First-principles data

HISS run on tetragonal Sr4CaS5(100) surface (I4/mmm), thickness t = 4.2 Å finished: EA = 1.69 eV
HSEsol run on MnPdO4, Cl dopant on an O site (Cl(O)) (next to 2 Mn and 1 Pd) in a sheet, site fraction 1/24 (remark: not the ground state; doubtful) finished: EA = 5.94 eV
HSEsol run on rhombohedral Nb2W2O11 (R-3m), sheet, 1L finished: EA = 6.37 eV
HISS run on CdSiSb2, (110) film, about 9 Å thick (on the ordered crystal's own axes) finished: EA = 4.35 eV